trigonal WSi3C4 [P3m1] | GGA-PBE (remark: without LO-TO splitting) | highest optical phonon frequency at Γ: 818 cm⁻¹